{"compound": "SiCl2CH3 adsorbed on Si-terminated ZrSi2(021) (axes c < a < b)", "method": "r²SCAN+rVV10//rev-vdW-DF2", "remark": "the same calculation in rev-vdW-DF2 missed its lab check", "formation energy (against CH4(g), SiH4(g), HCl(g) and H2(g)) [eV]": -2.77}
{"compound": "interstitial O in amorphous InGaZnO4", "system": "at a site where it rests at charge 0 as a peroxide ion, with O bonded to Ga at 1.86 Å, Ga at 2.25 Å, and O bonded to Zn at 1.92 Å, Fermi level at the conduction band minimum, against ½O2", "method": "HSE06 (relaxed in HSE06)", "remark": "a learned potential made the glass; not checked against measurements, and a related check on crystals missed; one site in one model; includes a lasting rearrangement of the glass", "formation energy (charge 0) [eV]": 1.05, "formation energy (charge -1) [eV]": -0.20, "formation energy (charge -2) [eV]": -1.56}
{"compound": "RuO(PhEt) adsorbed on Ru(0001)", "system": "PhEt: ethylbenzene", "method": "r²SCAN+rVV10//rev-vdW-DF2", "remark": "the same calculation in rev-vdW-DF2 missed its lab check", "formation energy (against Ru(s), CH4(g), H2O(g) and H2(g)) [eV]": 7.24}
{"compound": "CN on the (111) surface of iridium", "method": "rev-vdW-DF2", "remark": "this method missed its lab check", "formation energy (against CH4(g), NH3(g) and H2(g)) [eV]": 2.40}
{"compound": "Mo(CH3)Cl on the (110) surface of molybdenum", "method": "RPBE//rev-vdW-DF2", "remark": "the same calculation in rev-vdW-DF2 missed its lab check", "formation energy (against Mo(s), CH4(g), HCl(g) and H2(g)) [eV]": -0.29}
{"compound": "CoH(PF2)(PF3)/CoAl(110) with mixed Al/Co termination", "method": "RPBE//rev-vdW-DF2", "remark": "the same calculation in rev-vdW-DF2 missed its lab check", "formation energy (against Co(s), HF(g), PH3(g) and H2(g)) [eV]": -3.66}
{"compound": "single C atom bound to the Al termination of γ-TiAl(110)", "method": "RPBE//rev-vdW-DF2", "remark": "the same calculation in rev-vdW-DF2 missed its lab check", "formation energy (against CH4(g) and H2(g)) [eV]": 1.64}
{"compound": "an O vacancy near the interface of HfO2 on Si(001)", "system": "2.7 Å into the amorphous HfO2 from interface 1, the upper (001) face of Si against HfO2, at a site bonded to 3 Hf, Fermi level at the VBM of Si, against O2 molecules", "method": "r2SCAN meta-GGA", "remark": "one site in one model; not checked against measurements", "formation energy (charge +1) [eV]": 5.54, "formation energy (charge 0) [eV]": 6.60}
{"compound": "NiCl/NiAl(110) with mixed Al/Ni termination", "method": "r²SCAN+rVV10//rev-vdW-DF2", "remark": "the same calculation in rev-vdW-DF2 missed its lab check", "formation energy (against Ni(s), HCl(g) and H2(g)) [eV]": -0.39}
{"compound": "cyclo[CCH2CH2CH(O)CHCH2CH2CH]* on Rh(211)", "method": "RPBE//rev-vdW-DF2", "remark": "the same calculation in rev-vdW-DF2 missed its lab check", "formation energy (against H2O(g), CH4(g) and H2(g)) [eV]": 9.86}
{"compound": "SiClN(C(CH3)(NCH3))(CH3) adsorbed on Ru/Si-terminated CsCl-type RuSi(110)", "method": "RPBE//rev-vdW-DF2", "remark": "the same calculation in rev-vdW-DF2 missed its lab check", "formation energy (against CH4(g), NH3(g), SiH4(g), HCl(g) and H2(g)) [eV]": 3.80}
{"compound": "interstitial F in amorphous In-Ga-Zn oxide (In:Ga:Zn = 3:1:1)", "system": "at a site where it rests at charge -1 as a fluoride ion, with F bonded to In at 2.15 Å, In at 2.27 Å, In at 2.38 Å, Fermi level at the conduction band minimum, against ½F2", "method": "HSE06 (relaxed in HSE06)", "remark": "a learned potential made the glass; not checked against measurements; one site in one model; includes a lasting rearrangement of the glass", "formation energy (charge -1) [eV]": -2.64}